Calculations on hydrophilite (calcium dichloride) with HSE06@PBE yield a theoretical lowest direct band-gap energy E_dir of 7.240 eV. In the lab, it shows a band gap of 10.5 eV (single crystal, XPS and quantum yield).